Computed values

crystal  symmetry  functional  remark  result
Al12Bi2Ba6O27  R3, #146  DFT-r2SCAN  -  elastic stiffness constant C11 150 GPa; elastic stiffness constant C12 56.8 GPa; elastic stiffness constant C13 58.3 GPa; elastic stiffness constant C33 143 GPa; elastic stiffness constant C44 47.5 GPa; elastic stiffness constant C14 3.8 GPa
Mg3Au3Zn2  Immm  DFT-r2SCAN  -  elastic stiffness constant C44 1.4 GPa; elastic stiffness constant C55 57.4 GPa; elastic stiffness constant C66 58.0 GPa
Sc5NCl8  C2/m, #12  DFT-r2SCAN  -  elastic stiffness constant C11 46.0 GPa; elastic stiffness constant C12 15.3 GPa; elastic stiffness constant C13 25.5 GPa; elastic stiffness constant C22 105 GPa; elastic stiffness constant C23 24.0 GPa; elastic stiffness constant C33 78.3 GPa
C22H24N4O4Zn  P-1, #2  r²SCAN+rVV10  -  elastic stiffness constant C45 9.7 GPa; elastic stiffness constant C46 -8.6 GPa; elastic stiffness constant C56 -8.5 GPa
AlAuMgCa  Cmc2_1, #36  DFT-r2SCAN  -  elastic stiffness constant C11 109 GPa; elastic stiffness constant C12 41.7 GPa; elastic stiffness constant C13 51.4 GPa; elastic stiffness constant C22 81.9 GPa; elastic stiffness constant C23 30.8 GPa; elastic stiffness constant C33 90.8 GPa
ZrY5  Amm2, #38  DFT-r2SCAN  -  elastic stiffness constant C44 26.4 GPa; elastic stiffness constant C55 25.1 GPa; elastic stiffness constant C66 27.7 GPa
FeLa3O6  Cmc2_1, #36  r²SCAN+U  -  elastic stiffness constant C11 190 GPa; elastic stiffness constant C12 75.1 GPa; elastic stiffness constant C13 87.6 GPa; elastic stiffness constant C22 190 GPa; elastic stiffness constant C23 88.9 GPa; elastic stiffness constant C33 232 GPa
Ga3NiSr4  Pmm2, #25  DFT-r2SCAN  -  elastic stiffness constant C44 22.0 GPa; elastic stiffness constant C55 12.9 GPa; elastic stiffness constant C66 21.5 GPa
Cu4PdSr2Sb3  P-4m2, #115  DFT-r2SCAN  -  elastic stiffness constant C11 120 GPa; elastic stiffness constant C12 39.3 GPa; elastic stiffness constant C13 60.0 GPa; elastic stiffness constant C33 119 GPa; elastic stiffness constant C66 22.0 GPa
C12H8Cl2N2Pb  C2/c, #15  r²SCAN+rVV10  -  elastic stiffness constant C11 16.2 GPa; elastic stiffness constant C12 6.4 GPa; elastic stiffness constant C13 12.3 GPa; elastic stiffness constant C22 27.1 GPa; elastic stiffness constant C23 12.1 GPa; elastic stiffness constant C33 22.4 GPa
NpCs6O6  R-3, #148  DFT-r2SCAN  -  elastic stiffness constant C11 45.8 GPa; elastic stiffness constant C12 15.2 GPa; elastic stiffness constant C13 16.2 GPa; elastic stiffness constant C33 33.6 GPa; elastic stiffness constant C44 17.6 GPa; elastic stiffness constant C14 5.6 GPa
Bi3Zn2Ba2  Cmcm, #63  r²SCAN+rVV10  -  elastic stiffness constant C11 68.5 GPa; elastic stiffness constant C12 28.3 GPa; elastic stiffness constant C13 22.6 GPa; elastic stiffness constant C22 53.3 GPa; elastic stiffness constant C23 25.2 GPa; elastic stiffness constant C33 58.4 GPa
Sn2P2S6  R-3  r²SCAN+rVV10  elastically unstable  elastic stiffness constant C11 51.6 GPa; elastic stiffness constant C12 50.5 GPa; elastic stiffness constant C13 8.7 GPa; elastic stiffness constant C33 25.0 GPa; elastic stiffness constant C44 6.6 GPa; elastic stiffness constant C14 3.4 GPa
AgSr6N  C2/m, #12  r²SCAN+rVV10  -  elastic stiffness constant C11 42.9 GPa; elastic stiffness constant C12 12.0 GPa; elastic stiffness constant C13 15.1 GPa; elastic stiffness constant C22 29.4 GPa; elastic stiffness constant C23 4.5 GPa; elastic stiffness constant C33 38.4 GPa
SnLa8Sb5  I-4, #82  r²SCAN+rVV10  -  elastic stiffness constant C16 0.4 GPa
NbTi2Se6  C2/m, #12  r²SCAN+rVV10  -  elastic stiffness constant C11 42.8 GPa; elastic stiffness constant C12 18.7 GPa; elastic stiffness constant C13 40.0 GPa; elastic stiffness constant C22 124 GPa; elastic stiffness constant C23 19.7 GPa; elastic stiffness constant C33 62.2 GPa
Cu6Mg6Ca  Immm, #71  DFT-r2SCAN  -  elastic stiffness constant C11 130 GPa; elastic stiffness constant C12 31.4 GPa; elastic stiffness constant C13 50.6 GPa; elastic stiffness constant C22 149 GPa; elastic stiffness constant C23 22.6 GPa; elastic stiffness constant C33 135 GPa
Ca2GeN2  P4_2/mbc, #135  DFT-r2SCAN  -  elastic stiffness constant C11 168 GPa; elastic stiffness constant C12 53.1 GPa; elastic stiffness constant C13 44.3 GPa; elastic stiffness constant C33 157 GPa; elastic stiffness constant C44 60.5 GPa; elastic stiffness constant C66 62.5 GPa
ZnNiLa2Ge4  Amm2, #38  DFT-r2SCAN  -  elastic stiffness constant C11 136 GPa; elastic stiffness constant C12 54.5 GPa; elastic stiffness constant C13 72.5 GPa; elastic stiffness constant C22 133 GPa; elastic stiffness constant C23 59.5 GPa; elastic stiffness constant C33 161 GPa
Sr3Zn9Al2  Immm  DFT-r2SCAN  -  elastic stiffness constant C44 34.2 GPa; elastic stiffness constant C55 35.7 GPa; elastic stiffness constant C66 38.5 GPa
Ca2BiInO6  R-3  DFT-r2SCAN  -  elastic stiffness constant C11 241 GPa; elastic stiffness constant C12 118 GPa; elastic stiffness constant C13 75.6 GPa; elastic stiffness constant C33 147 GPa; elastic stiffness constant C44 59.6 GPa; elastic stiffness constant C14 -2.7 GPa
MgTi2Co2Ir2Al  P-4m2  DFT-r2SCAN  -  elastic stiffness constant C11 322 GPa; elastic stiffness constant C12 89.7 GPa; elastic stiffness constant C13 144 GPa; elastic stiffness constant C33 262 GPa; elastic stiffness constant C44 118 GPa; elastic stiffness constant C66 59.7 GPa
AgNaF6  R-3, #148  DFT-r2SCAN  -  elastic stiffness constant C15 6.6 GPa
W2SnO8  P2/c, #13  DFT-r2SCAN  -  elastic stiffness constant C46 -0.8 GPa
MoTaCa2O6  C2/m, #12  r²SCAN+U  -  elastic stiffness constant C11 306 GPa; elastic stiffness constant C12 86.5 GPa; elastic stiffness constant C13 137 GPa; elastic stiffness constant C22 281 GPa; elastic stiffness constant C23 144 GPa; elastic stiffness constant C33 285 GPa
IrCaSiO6  P-31c, #163  DFT-r2SCAN  -  elastic stiffness constant C11 304 GPa; elastic stiffness constant C12 134 GPa; elastic stiffness constant C13 71.3 GPa; elastic stiffness constant C33 140 GPa; elastic stiffness constant C44 54.0 GPa; elastic stiffness constant C15 17.6 GPa
Mn2SrSb2  P-3m1, #164  r²SCAN+rVV10  -  elastic stiffness constant C11 85.0 GPa; elastic stiffness constant C12 27.9 GPa; elastic stiffness constant C13 27.3 GPa; elastic stiffness constant C33 82.1 GPa; elastic stiffness constant C44 29.4 GPa; elastic stiffness constant C14 9.7 GPa
Cu2CoCrO4  P-3m1  r²SCAN+U  -  elastic stiffness constant C11 264 GPa; elastic stiffness constant C12 82.2 GPa; elastic stiffness constant C13 134 GPa; elastic stiffness constant C33 542 GPa; elastic stiffness constant C44 35.3 GPa; elastic stiffness constant C14 1.2 GPa
TiCa4N4  P-1, #2  DFT-r2SCAN  -  elastic stiffness constant C24 11.2 GPa; elastic stiffness constant C25 15.9 GPa; elastic stiffness constant C26 2.8 GPa; elastic stiffness constant C34 -18.0 GPa; elastic stiffness constant C35 3.6 GPa; elastic stiffness constant C36 7.5 GPa
C10H4N2S4  P2_1/c, #14  r²SCAN+rVV10  -  elastic stiffness constant C11 17.3 GPa; elastic stiffness constant C12 8.3 GPa; elastic stiffness constant C13 5.8 GPa; elastic stiffness constant C22 32.0 GPa; elastic stiffness constant C23 7.7 GPa; elastic stiffness constant C33 22.2 GPa
Al8Zn2Ni3  Cmmm, #65  DFT-r2SCAN  -  elastic stiffness constant C11 210 GPa; elastic stiffness constant C12 78.5 GPa; elastic stiffness constant C13 49.0 GPa; elastic stiffness constant C22 157 GPa; elastic stiffness constant C23 81.0 GPa; elastic stiffness constant C33 212 GPa
Al3Rh2Sr  Cmcm, #63  DFT-r2SCAN  -  elastic stiffness constant C44 68.0 GPa; elastic stiffness constant C55 40.7 GPa; elastic stiffness constant C66 37.9 GPa